DFT results

| formula | space group | system | measured | theory | remark | result |
|---|---|---|---|---|---|---|
| CrRe₂N₂ (001) | Pbcm | - | - | r2SCAN meta-GGA | - | surface energy 1.74 J/m2 |
| CaYO₂ | P4/mmm | - | - | DFT (PBEsol) | - | bulk modulus 143 GPa |
| pyrochlore La2Ti2O7 | Fd-3m | - | La2Ti2O7 (P21): optical gap 4.0 eV | HSE06 hybrid DFT | - | calculated least direct gap 4.43 eV |
| Ti₂Co₂SnTe | I4̄2d | - | - | r2SCAN meta-GGA | - | calculated band gap 1.12 eV |
| orthorhombic perovskite CaVO₃ | - | no spin | - | r2SCAN meta-GGA | - | volume 10.6 Å³/atom |
| LiV₆O₇ | C2/m | - | - | r2SCAN meta-GGA | - | formation energy -2.33 eV/atom |
| ScHf₅N₃ | C2/m | - | - | r2SCAN meta-GGA | - | volume 15.4 Å³/atom |
| Mg3Al14O24 | Cm | - | - | r2SCAN meta-GGA | - | shear modulus 111 GPa; Young's modulus 281 GPa |
| RePt₂ (011̄1) | P3̄m1 | - | - | r2SCAN+rVV10 | - | surface energy 2.38 J/m2 |
| BaTaO₃ (110) | Pm3̄m | - | - | r2SCAN+rVV10 | - | surface energy 1.66 J/m2 |
| Pb₂₆HgSe₂₇ | Fm3̄m | no spin | - | HSEsol | - | volume 28.0 Å³/atom |
| CaAl₂ThO₆ | Pmma | - | - | r2SCAN meta-GGA | - | formation energy -3.57 eV/atom |
| YBe₂ | Fd3̄m | - | - | r2SCAN meta-GGA | - | density 3.89 g/cm³; energy above competing phases 220 meV/atom; cohesive energy 3.83 eV/atom; states at Fermi level 0.35 per eV per atom |
| NbTeSeBr₂ | P1̄ | interstitial H atom (Hᵢ) | - | the study of a defect (r2SCAN+rVV10, against HSE06's band edges) | - | defect's formation energy in mid-gap, under the growth that favours it 1.64 eV |
| CdZn3Ga4Sb4Te4 | Cm | - | - | r2SCAN+rVV10 | - | volume 29.1 Å³/atom |
| L21 Ru₂VSi | - | - | - | r2SCAN meta-GGA | the magnetic order is undecided | net magnetic moment 0.00 μB/atom |